Simulation summary

r2SCAN predicts that an O atom (bonded to 2 In and 1 Ga at 1.84 to 2.15 Å) in amorphous InGaZnO4 of low density (4.75 g/cm³) (defect-free, quenched sample 2) (remark: such values missed their lab check; a learned potential made the glass) has a quadrupole coupling C_Q of ¹⁷O of 5.76 MHz and a field-gradient asymmetry η of 0.40.